Na2Ga2SiS6 (Fdd2): theory against experiment

### Density
| source | value | notes |
|---|---|---|
| r2SCAN+rVV10 | 2.73 g/cm³ | calculated |
| DFT (r2SCAN) | 2.64 g/cm³ | calculated |
| expt. | 2.662 g/cm³ | orthorhombic, calculated from X-ray cell |

### Band gap
| source | value | notes |
|---|---|---|
| hybrid DFT (HSE06) | 4.02 eV | calculated |
| DFT (r2SCAN) | 3.40 eV | calculated |
| r2SCAN+rVV10 | 3.86 eV | calculated |
| expt. | 3.93 eV | orthorhombic |